Calculated properties

formula  space group  system  theory  remark  result
MgO3Sn  Amm2  -  DFT-PBEsol  -  frequency of the highest optical mode at Γ in the computed cell 738.6 cm^-1
tetragonal WO3  P4/ncc  -1% biaxial strain in the (001) plane  DFT-HSE06  -  frequency of the highest optical mode at Γ in the computed cell 1110 cm^-1; strain energy 1.056 meV per atom; average of the two in-plane principal stresses (tension taken as positive) -1.349 GPa
TlPF4  C2  -  DFT-r2SCAN  -  frequency of the highest optical mode at Γ in the computed cell 786.8 cm^-1
K2O8SSe  P1  -  DFT-HSE06  doubtful: it relaxed to a cell whose proportions differ from the given one's by over 8%  frequency of the highest optical mode at Γ in the computed cell 1306 cm^-1; alloy formation enthalpy from the P-1 parent compounds KSO4 and KSeO4 1.733 meV per atom